First-principles data

With rVV10, we obtain for Cu2SnCl6 (space group No. 146) (ε_biax = +3% in the (0001) plane) a volume of 24.6 Å³/atom.

Calculations on Zn2Al (space group No. 12) with N12 yield a volume of 15.4 Å³/atom.

Calculations on In3SiCN3 (space group Pm) with r2SCAN yield a volume of 14.0 Å³/atom.

Calculations on Y4GeO8 (space group No. 12) with r2SCAN+rVV10 yield a volume of 13.9 Å³/atom.

Calculations on Ir2ZnAl (space group No. 123) with PBEsol yield a volume of 13.3 Å³/atom.

Calculations on VInSbF6 (space group P3) with r2SCAN (remark: doubtful: two programs disagree under PBEsol) yield a volume of 18.2 Å³/atom.

Calculations on Pb2CdS2Se (space group No. 164) (at p = 3 GPa) with LDA yield a volume of 22.7 Å³/atom.

Calculations on RbTlAu2I4 (space group No. 23) with rev-vdW-DF2 yield a volume of 39.5 Å³/atom.

Calculations on TiNbC (space group No. 8) with r2SCAN yield a volume of 13.6 Å³/atom.

With revTPSS, we obtain for MoRu (space group Pm-3m) a volume of 14.8 Å³/atom.

With HSE06, we obtain for Ga2Al2N3As (space group Cmm2) a volume of 13.4 Å³/atom.

With optB86b-vdW, we obtain for laitakarite (Bi4Se2S) (at p = 4.5 GPa) a volume of 27.3 Å³/atom.